First-principles data

migration of Pd atoms through the bulk ruthenium lattice
functional: DFT (r2SCAN)
remark: this method missed its lab check
migration barrier of the pair of substitutional Pd and a vacancy on Ru sites: 2.38 eV